Computed values

Calculations on Sr/Ta co-substituted Hf₀.₅Zr₀.₅O₂ (monoclinic, P21/c) with cation fractions of 6.25% and 12.5%, respectively (zero stress, one Hf₁₃Zr₁₃Ta₄Sr₂O₆₄ special quasirandom structure (SQS)) with r²SCAN+rVV10 yield a Z*(Ta), mean of 6.12 e, a Z*(Hf), mean of 5.21 e, a Z*(Zr), mean of 5.30 e, a Z*(Sr), mean of 2.62 e and a Z*(O), mean of -2.60 e.

With r²SCAN with a full core hole, we obtain for an O atom (neighbours Zn at 1.89 Å (which has 3 O), Zn at 2.06 Å (4 O), Zn at 2.06 Å (4 O), In at 2.25 Å (5 O); 1.57 Å from the defect) at an O vacancy (charge +2; the missing O was bonded to 1 In and 3 Zn; nearest metals Zn at 2.1 Å, Zn at 2.1 Å, In at 2.5 Å, Zn at 2.8 Å and In at 3.3 Å) in In-Zn-O in the amorphous phase (In:Zn at. ratio 1:3) (1 eV broadening, energies calibrated against the measured ZnO peak) (remark: such values missed their lab check; a learned potential made the glass) an oxygen K-edge XAS onset (0.25 Mb cross-section threshold) of 531.99 eV, an absorption-weighted mean photon energy ⟨E⟩ at the O K edge from 528 to 548 eV of 538.46 eV, a location of the 1st of 4 maxima in the O K-edge absorption cross-section of 533.9 eV, an E_peak (O K-edge XAS, 2nd of 4 peaks) of 536.2 eV, an O K-edge photoabsorption peak location (no. 3 of 4) of 540.6 eV and an E_peak (O K-edge XAS, peak 4 of 4) of 544.2 eV.